Task: estimate the ωB97X-D3(BJ) result for gaseous SnMe3(NiPr2)⁺ (doublet, cation of: (diisopropylamido)trimethyltin).
Answer: Sn Hirshfeld charge 0.60 e, Hirshfeld partial charge on each Me ligand -0.04 e, Hirshfeld charge on the diisopropylamido ligand 0.51 e, spin population (Hirshfeld) of the tin atom 0.02, Hirshfeld fragment spin population per methyl ligand 0 and spin population on the N(iPr)2 ligand (Hirshfeld) 0.96